LDA run on MgSc2In3 [P2/m] finished: calculated band gap = 0.00 eV
sX-LDA run on S3Se3Sn2Zr [P3m1, No. 156] finished: calculated band gap = 1.02 eV
HSE06 run on Z-phase CrNNb, ε = +2% along [001], all other strain components zero finished: calculated band gap = 0.00 eV
HSE06 run on CdSe4TeZn4 [R3m, No. 160], external pressure of 1.5 GPa finished: calculated band gap = 0.70 eV
r²SCAN run on AgAl2LiSe3Te [P1, No. 1] finished: calculated band gap = 2.43 eV
PBEsol run on CaAlNi4 [F-43m] finished: calculated band gap = 0.00 eV
PBEsol run on Cu3HfS4 [P-43m, No. 215], constrained to the HfAg3S4 lattice finished: calculated band gap = 0.00 eV
PBEsol run on ordered GeSe0.8Te0.2 [I4/mmm, No. 139] (remark: doubtful: so small a gap may close between the k-points) finished: calculated band gap = 0.03 eV